r2SCAN gives La₂RuAlO₆ (space group P4/mmm, no. 123) a density of states within about 0.2 eV of the Fermi energy of 0.166 states/eV per atom and a spin polarisation in the vicinity of the Fermi level of -87.39 %.

LDA predicts that ordered Si₀.₅Ge₀.₁₂₅Sn₀.₃₇₅ (space group P2, no. 3) has a density of states within about 0.2 eV of the Fermi energy of 0.032 states/eV per atom.

LDA gives Cd2SSe (space group P4/mmm) (at 2 GPa) (remark: doubtful) a density of states within about 0.2 eV of the Fermi energy of 0.147 states/eV per atom.

PBEsol gives CoAuGeSi (space group Pmn2₁, no. 31) (-3.6% biaxial strain in the (010) plane, other dimensions held) a density of states within about 0.2 eV of the Fermi energy of 0.336 states/eV per atom, a strain energy of 44.79 meV/atom and an avg. in-plane stress (+ = tension) of -14.76 GPa.

PBE predicts that Li₂FeTe₂ (space group P4̄m2, no. 115) (remark: not the ground state; doubtful) has a density of states within about 0.2 eV of the Fermi energy of 0.764 states/eV per atom and a maximum site-projected spin moment of 3.177 μ_B.

PBEsol gives TaWCo₆ (space group P4/mmm, no. 123) (-3.6% biaxial strain in the (001) plane) a density of states within about 0.2 eV of the Fermi energy of 1.002 states/eV per atom, a strain energy of 48.72 meV/atom and an avg. in-plane stress (+ = tension) of -19.82 GPa.

PBE+D3(BJ) predicts that TaVS₂Se₂ (space group P3m1, no. 156) (at 1.5 GPa) has a density of states within about 0.2 eV of the Fermi energy of 0.607 states/eV per atom, a spin polarisation in the vicinity of the Fermi level of -10.41 % and a maximum site-projected spin moment of 0.772 μ_B.

r2SCAN predicts that ordered Sr₀.₅Ca₀.₅RuO₃ (space group Imm2, no. 44) (+1% uniaxial strain along [100]) has a density of states within about 0.2 eV of the Fermi energy of 0.276 states/eV per atom, a spin polarisation in the vicinity of the Fermi level of -99.70 % and a maximum site-projected spin moment of 1.455 μ_B.

PBEsol gives ordered Zr₀.₂₅Ti₀.₇₅N (space group Pm3̄m, no. 221) (+1% uniaxial strain along [001]) a density of states within about 0.2 eV of the Fermi energy of 0.417 states/eV per atom, a strain energy of 1.282 meV/atom and a stress along the uniaxial loading direction (positive for tension) of 4.571 GPa.

PBEsol predicts that FeCo7 (space group P4/mmm) has a density of states within about 0.2 eV of the Fermi energy of 1.100 states/eV per atom, a spin polarisation in the vicinity of the Fermi level of -70.31 % and a maximum site-projected spin moment of 2.551 μ_B.

TPSS gives Pt6GeSi2 (space group P-62m) a density of states within about 0.2 eV of the Fermi energy of 0.204 states/eV per atom.

PBEsol gives TiNb₂MoN₄ (space group P3̄m1, no. 164) (-1.5% biaxial strain in the (0001) plane) a density of states within about 0.2 eV of the Fermi energy of 0.371 states/eV per atom, a strain energy of 10.51 meV/atom and an avg. in-plane stress (+ = tension) of -10.94 GPa.